Simulation summary

Q: What does r2SCAN+U give for NiV3O8 (space group P1)?
A: The net magnetization is 0.25 μ_B/atom.

Q: What does r2SCAN meta-GGA give for Zr₂HfSc (space group R3m)?
A: The net magnetization is 0.16 μ_B/atom.

Q: What does r2SCAN meta-GGA give for Ni₃FeCa₂Ge₄ (space group P4̄m2)?
A: The net magnetization is 0.00 μ_B/atom.

Q: What does r2SCAN meta-GGA give for SnPd₆Mn₂ (space group P1̄)?
A: The net magnetization is 0.00 μ_B/atom.

Task: estimate the r2SCAN meta-GGA result for Sn₂NiTe₂F₂ (space group P4̄m2).
Answer: net magnetization 0.00 μ_B/atom

Task: estimate the r2SCAN meta-GGA result for K-type Eu₂Si₂O₇.
Answer: net magnetization 1.09 μ_B/atom

Task: estimate the r2SCAN+U result for Mn₃Li₂TeO₈ (space group C2/c).
Answer: net magnetization 0.00 μ_B/atom

Task: estimate the r2SCAN meta-GGA result for ZrMnCoSi2 (space group I-4m2).
Answer: net magnetization 0.90 μ_B/atom

Task: estimate the r2SCAN meta-GGA result for Ga₃InBa₃ (space group C2/m).
Answer: net magnetization 0.06 μ_B/atom

Q: What does r2SCAN meta-GGA give for Pt₁₂Fe₃W (space group P4/mmm)?
A: The net magnetization is 0.00 μ_B/atom.

Task: estimate the r2SCAN meta-GGA result for Au₂Pd₆Ni (space group Fmmm).
Answer: net magnetization 0.25 μ_B/atom

Q: What does r2SCAN+U give for CuAg₆F₁₂ (space group P1̄)?
A: The net magnetization is 0.00 μ_B/atom.